PbCdTe₂(112̄0) slab (space group R3̄m), 6.7 Å thick film | r2SCAN+rVV10 | electron affinity 4.47 eV
Pd (space group Fm-3m), Zn substituting for Pd, 1 in 27 | PBE | substitution energy -1.53 eV
Al4N3As (space group Amm2) | PBEsol | volume 13.0 Å³/atom
gamma-TaNO(100) slab, 12.4 Å thick film | PBEsol | electron affinity 4.70 eV
Hf₂Au, (110) slab, approximately 9 Å thick, with Cd on the outermost Au sites | PBEsol | density of states within about 0.2 eV of the Fermi level 1.258 states/eV per atom
PbBrI (space group P3m1), 2D sheet, number of layers: 1 | WC (remark: doubtful) | ionization energy 6.60 eV
Zr₂VN₃ (space group P3̄m1) | MACE-MPA-0 (machine-learned potential) | elastic constant C44 129.8 GPa
WMo₂(100) slab (space group Fmmm), 6.3 Å thick film | PBE | density of states within about 0.2 eV of the Fermi level 1.222 states/eV per atom
VGeO4 (space group Cmmm), (010) surface, 9.7 Å film | PBEsol | net magnetic moment 0.16 μB/atom
WC-type WN(112̄0) slab, 8.6 Å thick film | PBE | density of states within about 0.2 eV of the Fermi level 0.516 states/eV per atom
SnGeSi₄ (space group C222₁) | LDA (remark: doubtful: it relaxed to a cell whose proportions differ from the given one's by over 8%) | volume 22.2 Å³/atom
IrAl₃(111) slab (space group Pm3̄m), 11.1 Å thick film | revPBE | work function 4.53 eV
stishovite (SiO₂), (110)-oriented surface, 5.9 Å thick film | HSE06@PBE | ionization energy 9.50 eV; vs measured: SiO2 (amorphous): ionisation energy = 9.4 eV
W2Co3Mo3 (space group C2) | EAM (force field) | volume 14.6 Å³/atom
AlGa₂B₃N₆ (space group Cm) | WC (remark: doubtful: it includes the strain energy of another functional's geometry) | formation energy -0.65 eV/atom
Ga₂S₃(112̄0) slab (space group R3̄), 9.3 Å thick film | RPBE+D3 (remark: doubtful: it includes the strain energy of another functional's geometry) | surface energy 0.22 J/m2
ordered Cd₀.₅Zn₀.₅S₀.₅Se₀.₅(112̄0) slab (space group P3m1), 8.1 Å thick film | PBEsol | mean distance to the nearest neighbour 2.363 Å | distance between the film's outermost nuclei 6.507 Å | shortest distance between two atoms 2.241 Å
L11 PtCu | PBE | formation energy -0.16 eV/atom
ordered Ba₀.₅Ca₀.₅Si₂(110) slab (space group C222₁), 19.5 Å thick film | PBEsol | work function 2.73 eV
Mg₃PSb (space group Cmme) | r2SCAN | density of states within about 0.4 eV of the Fermi level 0.178 states/eV per atom
ordered Mg₀.₅Zn₀.₅O(112̄0) slab (space group P6̄m2), 5.3 Å thick film | LDA | surface energy 1.53 J/m2
ordered In₀.₅Ga₀.₅N(010) slab (space group Pmc2₁), 11.8 Å thick film | PBE | ionization energy 5.09 eV
Ti2BC, (100) film, about 9 Å thick (on the ordered crystal's own axes), with Mn for the outermost Ti | PBE | density of states within about 0.2 eV of the Fermi level 0.700 states/eV per atom
Zr3WRu2Si3 (space group Amm2), (010) surface, 5.9 Å film | PBEsol | density of states within about 0.2 eV of the Fermi level 0.944 states/eV per atom